First-principles data

- Pca2_1 HfO2 (110) slab in vacuum (8 cation layers), polar direction c, surface excess of 1 O per 36 Å² on each side, as peroxo species: PBEsol on r²SCAN+rVV10 geometries (remark: not checked against measurements) E_surf (mean of both faces, relative to the crystal and free O2 at 0 K) 1.65 J/m², excess energy over the bulk monoclinic (P21/c) polymorph and free O2 molecules at 0 K 530.1 meV per cation, total energy of the corresponding bulk phase relative to the bulk m-phase (P21/c) 60.0 meV per cation, adsorption energy per O atom as peroxide, relative to the bare film and O2 (negative if favorable) -0.070 eV, magnitude of the vacuum-level step across the film 1.72 eV
- vacuum-separated ZrO2 (112) slab containing 8 cation planes and constructed from the tetragonal structure (space group P42/nmc), indexed to lattice parameters 3.6, 3.6 and 5.2 Å, peroxo groups on both faces, from 1 added O per 37 Å² cell on each: HSE06 on r²SCAN+rVV10 geometries (remark: not checked against measurements) E_surf (mean of both faces, relative to the crystal and free O2 at 0 K) 1.44 J/m², excess energy over the bulk monoclinic (P21/c) polymorph and free O2 molecules at 0 K 509.5 meV per cation, total energy of the corresponding bulk phase relative to the bulk m-phase (P21/c) 95.3 meV per cation, adsorption energy per O atom as peroxide, relative to the bare film and O2 (negative if favorable) -0.386 eV, magnitude of the vacuum-level step across the film 0.00 eV, ionization potential change ΔI compared with the bare slab (bulk valence band top to vacuum level, both faces averaged) 1.27 eV
- freestanding Hf0.5Zr0.5O2 membrane with (011) faces and 8 cation layers, derived from the monoclinic P21/c polymorph, layered Hf/Zr ordering, 4 adsorbed H2O per face, 38 Å² surface cell: PBEsol on r²SCAN+rVV10 geometries (remark: the same calculation in r2SCAN+rVV10 missed its lab check) E_surf (mean of both faces, relative to the crystal and free H2O at 0 K) -0.59 J/m², mean H2O uptake energy per molecule, relative to the adsorbate-free film (negative if downhill) -1.263 eV
- free-standing (001)-cut slab of Pbca TiO2 (brookite) containing 6 layers of metal atoms, indices w.r.t. 9.2×5.4×5.1 Å cell, O swapped for 2 F on both sides, 1× per side per 50 Å²: r²SCAN on r²SCAN+rVV10 geometries (remark: not checked against measurements) E_surf (mean of both faces, relative to the crystal and free HF and H2O at 0 K) 0.49 J/m², ΔE per O → 2 F exchange vs. the bare slab (HF in, H2O out, negative if favorable) -2.034 eV, magnitude of the vacuum-level step across the film 0.00 eV